{"compound": "Mo2STe3", "space_group": "C2/m", "system": "sheet, 1 layer", "method": "G0W0+BSE", "binding energy of the lowest direct exciton [eV]": 0.456, "energy of the lowest bright exciton [eV]": 1.416}
{"compound": "HfTa2MoC4", "space_group": "I-4m2", "system": "neutral Mo vacancy, 32-atom cell, from the pure elements", "method": "PET-OMat-S (machine-learned potential)", "formation energy [eV]": 2.62}